Computed values

* B1 tantalum(IV) carbide, -0.8% biaxial strain in the (001) plane: MACE-MPA-0 (machine-learned potential) strain energy 3.822 meV atom⁻¹, avg. in-plane stress (+ = tension) -6.981 GPa
* L11 CuPt (space group R-3m), +3% biaxial strain in the (0001) plane, other dimensions held: PET-MAD-S 1.6 (machine-learned potential) strain energy 33.18 meV atom⁻¹, avg. in-plane stress (+ = tension) 12.07 GPa
* antifluorite disodium selenide, +1.5% uniaxial strain along [001]: rSCAN strain energy 0.592 meV atom⁻¹, axial stress under uniaxial loading (tensile positive) 0.656 GPa
* AlB₂N₃ (space group I-4m2), -1.6% biaxial strain in the (001) plane: MS2 strain energy 8.273 meV atom⁻¹, avg. in-plane stress (+ = tension) -10.92 GPa
* Ti (space group P6/mmm), +2.25% shear strain between [11-20] and [0001]: PET-MAD-S 1.6 (machine-learned potential) strain energy 1.469 meV atom⁻¹, τ 1.167 GPa
* magnesium monoxide, +2% biaxial strain in the (110) plane: r2SCAN+rVV10 strain energy 8.467 meV atom⁻¹, avg. in-plane stress (+ = tension) 7.781 GPa
* Lu (space group P63/mmc), +2% biaxial strain in the (0001) plane: MACE-MPA-0 (machine-learned potential) strain energy 5.848 meV atom⁻¹, avg. in-plane stress (+ = tension) 1.530 GPa
* strontium nitride hydride (space group R-3m), +2.4% uniaxial strain along [11-20], other dimensions held: SevenNet-0+D3(BJ) (machine-learned potential) strain energy 2.677 meV atom⁻¹, axial stress under uniaxial loading (tensile positive) 1.823 GPa
* wurtzite BP (space group P63mc), +2% biaxial strain in the (0001) plane: PBE+D3 strain energy 13.07 meV atom⁻¹, avg. in-plane stress (+ = tension) 8.425 GPa
* magnesium germanium nitride (space group P3m1), +1.6% biaxial strain in the (0001) plane: PBEsol strain energy 5.614 meV atom⁻¹, avg. in-plane stress (+ = tension) 4.691 GPa
* Os (space group P63/mmc), +1.6% biaxial strain in the (0001) plane, other dimensions held: SevenNet-0 (machine-learned potential) strain energy 18.82 meV atom⁻¹, avg. in-plane stress (+ = tension) 12.75 GPa
* NaNCO (space group R3m), +1% biaxial strain in the (11-20) plane: vdW-DF strain energy 0.684 meV atom⁻¹, avg. in-plane stress (+ = tension) 0.720 GPa